half-Heusler YAuSn (space group F-43m), neutral Y-on-Au antisite, 24-atom cell; DFT (r2SCAN) (remark: doubtful: the moment doesn't fit the electron count, so bands are partly filled on this k-mesh); net spin moment of the cell: 1.332 μB; largest spin moment on one atom: 0.346 μB
B20 RhGe(001) slab, 4.8 Å thin film; DFT (PBE); work function: 4.5 eV
beta-Si3N4 (space group P63/m); PBE0@PBE; theoretical band gap: 6.4 eV [experiment: Si3N4 (amorphous): band gap = 5.0 eV (stoichiometric)]
monoclinic Ti5CP4 (space group C2/m); DFT (PBEsol); lattice constant a: 5.818 Å; lattice constant b: 3.359 Å; lattice constant c: 14.33 Å
rhombohedral Ge5SiN8 (space group R-3m), point defect S_N (next to 4 Ge), site fraction 1/16; PBE+D3 (remark: doubtful: it includes the strain energy of another functional's geometry); substitution energy: 2.9 eV
monoclinic TiHfSi2(010) slab (space group P2_1/m), 5.6 Å thin film; DFT (PBE); work function: 3.9 eV
monoclinic HgMnSe2 (space group Cm); DFT-LDA; theoretical gap between filled and empty levels: 0.018 eV
monoclinic SnGeSiN4(010) slab (space group P2_1/m), 7.8 Å thin film; DFT (PBE) (remark: doubtful: it includes the strain energy of another functional's geometry); surface energy: 1.7 J/m²